When C6H12CaN4O9S2 (space group P-1, no. 2) is calculated with r2SCAN+rVV10 shifted to the HSE06 gap, the refractive index along the c axis at 589 nm is 1.56, the refractive index at 589 nm in a direction 16° from the a axis is 1.74 and the refractive index at 589 nm for light polarized at 30° to b is 1.75. When MoNb (space group Cmmm, no. 65) is calculated with r2SCAN, the Nb 4d PDOS per atom integrated over occupied states is 4.2, the barycentre of the filled part of the Nb 4d band referenced to the Fermi energy is -2.02 eV, the Mo 4d PDOS per atom integrated over occupied states is 5.2 and the barycentre of the filled part of the Mo 4d band referenced to the Fermi energy is -2.15 eV. We ran r2SCAN+rVV10 on As2BaGa2 (space group P21/c, no. 14) and found that its C11 is 79.0 GPa, its C12 is 18.1 GPa, its C13 is 38.5 GPa, its C22 is 70.4 GPa, its C23 is 35.6 GPa and its C33 is 82.9 GPa. When MgIn2As2 (space group P63/mmc) is calculated with r2SCAN, the interband contribution to ε2 at 0.5 eV is 0.37, the interband contribution to ε2 at 0.75 eV is 0.37, the interband contribution to ε2 at 1 eV is 0.34, the interband contribution to ε2 at 1.25 eV is 0.81, the interband contribution to ε2 at 1.5 eV is 2.4 and the interband contribution to ε2 at 2 eV is 8.2. We ran r2SCAN on Ni2SbSc6 (space group Immm, no. 71) and found that its density of states at the Fermi level with spin-orbit coupling is 0.76 per eV per atom. When CuIrMnO6 (space group C2/c, no. 15) is calculated with r2SCAN+U, the Cu spin moment magnitude (with SOC) is 0.65 μB, the Mn spin moment magnitude (with SOC) is 2.57 μB and the Ir spin moment magnitude (with SOC) is 0.75 μB. We ran HSE06 on F8FeLi6 (space group Immm, no. 71) and found that its calculated Eg (direct) is 4.19 eV. We ran r2SCAN on the 99Ru Mössbauer spectrum of B6LaRu2 (space group Immm, no. 71) and found that its Ru isomer shift relative to Ru metal is -0.24 mm/s, its Ru quadrupole coupling constant is -0.30 mm/s, its EFG tensor eigenvalue Vzz for Ru is -3.88 ×10²¹ V/m² and its Ru quadrupolar asymmetry parameter ηQ is 0.89. When Ca3Ga3Pt (space group C2/m, no. 12) is calculated with r2SCAN, the shortest Pt–Ga distance is 2.51 angstrom, the shortest Ga–Ga bond length is 2.58 angstrom, the shortest Ca–Ga distance is 3.11 angstrom and the shortest Ca–Pt distance is 3.12 angstrom. When tremolite (Ca2H2Mg5O24Si8) is calculated with r2SCAN shifted to the HSE06 gap, the 589 nm refractive index for polarization 38° off the c-axis is 1.60, the nb(589 nm) is 1.61 and the refractive index at 589 nm in a direction 23° from the a axis is 1.62. In the lab, it shows a refractive index of 1.61 (tremolite, at 589 nm, mean index). When Cd3Na4O8Pa (space group R-3m, no. 166) is calculated with HSE06, the calculated bandgap is 0.0 eV. When B7CsLi4Na2O14 (space group P-1, no. 2) is calculated with r2SCAN, the hole effective mass at 3° from the a* axis is 8.9 mₑ, the hole mass mh at 15° off the b-axis is 28 mₑ and the m* of holes at 20° from the normal to (001) is 36 mₑ.